Simulation summary

monoclinic BaSr5S3I6 [Cm]
functional: r2SCAN+D3(BJ)
volume: 37.9 Å³ per atom

tetragonal BaLaMn2S5 [P4/mmm]
functional: HSE06
remark: not the ground state
density of states within about 0.4 eV of the Fermi level: 0.129 states/eV per atom
spin polarisation near the Fermi level: 97.53 %
largest spin moment on one atom: 4.217 μB

tetragonal CaIrNiP2 [I-4m2], Te(P), substitution level 1/10
functional: HSE06
density of states within about 0.4 eV of the Fermi level: 0.288 states/eV per atom

rhombohedral TiSiC2 [R3m], (11-20) surface plane, film thickness 7.9 Å
functional: PBEsol
remark: doubtful: the cells may differ in a second way, such as a distortion that only some of them made, so their differences needn't come from the stated change
surface energy: 1.87 J/m²

tetragonal LaNi4Ge2 [I4/mcm], (101) surface plane, film thickness 13.1 Å
functional: r²SCAN
density of states within about 0.2 eV of the Fermi level: 0.667 states/eV per atom

rhombohedral In3Ga2As4Sb [R3m], (11-20) surface plane, film thickness 8.5 Å
functional: r²SCAN
ionization potential: 5.10 eV

tetragonal Ba2MgCu3As4 [P-4m2], V(Cu)^{×} (4-fold site), supercell size: 30 atoms
functional: PBEsol
density of states within about 0.4 eV of the Fermi level: 0.317 states/eV per atom

monoclinic ordered Ga0.4Al0.6P [Cm]
functional: DD-r2SCANH
calculated widest gap near the Fermi level: 2.343 eV
calculated gap between filled and empty levels: 2.343 eV

tetragonal MgAg2GeSe4 [I-4]
functional: PBEsol
lowest optical phonon at the zone centre (negative if imaginary): 19.09 cm⁻¹

monoclinic BaMnAs2O8 [C2/m]
functional: r2SCAN+rVV10
remark: not the ground state
volume: 13.6 Å³ per atom

triclinic SrPS4 [P-1]
functional: PBEsol
formation energy: -0.94 eV per atom

monoclinic Cs2RbInI4 [P2/m]
functional: HISS
calculated widest gap near the Fermi level: 3.842 eV
calculated gap between filled and empty levels: 3.842 eV

monoclinic Hf2ZrVMn2Si4 [Cm]
functional: HSE06
calculated band gap: 0.00 eV

tetragonal CoPtNi2 [I-4m2]
functional: rev-vdW-DF2
calculated band gap: 0.00 eV

ordered SnS1.5Te0.5, 2D form
functional: r²SCAN
ionization potential: 6.23 eV

layered perovskite Sr2RuO4 [I4/mmm], Cl(O) (next to 2 Ru), Cl doping level: 25%
functional: r²SCAN
change in volume per atom: 35.09 %

monoclinic Cd3Zn4SSe6 [Cm]
functional: r²SCAN
lattice constant a: 13.68 Å
lattice constant b: 4.091 Å
lattice constant c: 12.40 Å

rhombohedral Ge2Se3 [R-3m]
functional: rVV10
density of states within about 0.4 eV of the Fermi level: 0.519 states/eV per atom

orthorhombic InGaSe3 [Cmc2_1], 2D form, thickness 1 layer
functional: HSE06+D3(BJ)
mean electron effective mass: 0.26 electron masses

tetragonal PbTiO3, Sb(Pb), substitution level 1/8
functional: r²SCAN
substitution energy: 1.51 eV

hexagonal MoSeTe [P6_3mc], 2D form, thickness 1 layer
functional: r2SCAN+D3(BJ)
remark: doubtful
ionization potential: 4.93 eV

tetragonal BaMgGaSn2 [I-4m2]
functional: PBEsol
volume: 27.7 Å³ per atom

In2AlN2As [P3m1], neutral N vacancy (next to 4 In), 24-atom cell
functional: OFR2
density of states within about 0.4 eV of the Fermi level: 0.166 states/eV per atom

orthorhombic BaMgAg [Pnma], (001) surface plane, film thickness 17.9 Å
functional: HSE12s
calculated band gap: 0.00 eV